Crystal & Space group & System & Theory & Remark & Formation energy with Fermi level at valence band top (charge +3) [eV] & Formation energy with Fermi level at valence band top (charge +2) [eV] & Formation energy with Fermi level at valence band top (charge +1) [eV] & Formation energy with Fermi level at valence band top (charge 0) [eV] & Formation energy with Fermi level at valence band top (charge -1) [eV] & Formation energy with Fermi level at valence band top (charge -2) [eV] \\
\hline
GaAl3P4 & P-43m & P vacancy, in the growth that favours it most & r²SCAN with HSE06 band edges & further charges may be stable & 1.13 & 1.55 & 1.93 & 3.48 & 5.10 & 7.66 \\